DFT results

Crystal & Space group & Theory & Result \\
\hline
CaGa₂I₈ & C2/m & r²SCAN+rVV10 & linear pressure coefficient of Eg -206 meV/GPa; computed band gap volume deformation potential 1.71 eV; computed direct-gap volume deformation potential aV 1.41 eV; bulk modulus −V(∂P/∂V) 8.3 GPa \\
CsK₂UF₆ & R3 & r²SCAN+U & U spin moment magnitude (with SOC) 2.35 μB; total spin mag. moment incl. SO coupling 2.90 μB per formula unit \\
Sc₃Cu₄Zn₂ & C2/m & DFT-r2SCAN & single-crystal elastic constant C44 25.9 GPa; single-crystal elastic constant C55 34.7 GPa; single-crystal elastic constant C66 33.2 GPa; single-crystal elastic constant C15 -21.1 GPa; single-crystal elastic constant C25 -14.0 GPa; single-crystal elastic constant C35 -16.2 GPa \\
Mn₂Fe & C2/c & DFT-r2SCAN & single-crystal elastic constant C11 150 GPa; single-crystal elastic constant C12 80.9 GPa; single-crystal elastic constant C13 15.5 GPa; single-crystal elastic constant C22 203 GPa; single-crystal elastic constant C23 7.9 GPa; single-crystal elastic constant C33 221 GPa \\